When Sc$_5$AgGa$_2$ in No. 140 is calculated with r2SCAN meta-GGA, the hyperbolic bandwidth is 0.00 eV and the absorptive part ε$_2$ of the interband dielectric function averaged from 800 to 2500 nm is 42.
We ran r2SCAN+rVV10 on Y5PTe4 in I4/mmm and found that its hyperbolic bandwidth is 0.65 eV and its absorptive part ε$_2$ of the interband dielectric function averaged from 800 to 2500 nm is 9.5.
When SrPt$_3$Ga$_4$ in No. 123 is calculated with r2SCAN meta-GGA, the hyperbolic bandwidth is 0.00 eV and the absorptive part ε$_2$ of the interband dielectric function averaged from 800 to 2500 nm is 40.
When Sc4PdAg2Ga in R-3m is calculated with r2SCAN meta-GGA, the hyperbolic bandwidth is 0.00 eV and the absorptive part ε$_2$ of the interband dielectric function averaged from 800 to 2500 nm is 20.
We ran r2SCAN meta-GGA on Mg$_3$Ag$_4$Sn$_2$ in No. 12 and found that its hyperbolic bandwidth is 0.00 eV and its absorptive part ε$_2$ of the interband dielectric function averaged from 800 to 2500 nm is 33.
We ran r2SCAN meta-GGA on Ni$_4$RhAl$_5$ in No. 123 and found that its hyperbolic bandwidth is 0.00 eV and its absorptive part ε$_2$ of the interband dielectric function averaged from 800 to 2500 nm is 18.
We ran r2SCAN+rVV10 on FrIrCl$_6$ in No. 166 and found that its hyperbolic bandwidth is 0.08 eV and its absorptive part ε$_2$ of the interband dielectric function averaged from 800 to 2500 nm is 2.7.
We ran r2SCAN meta-GGA on LaCo$_2$Zn$_5$ in No. 71 and found that its hyperbolic bandwidth is 0.00 eV and its absorptive part ε$_2$ of the interband dielectric function averaged from 800 to 2500 nm is 53.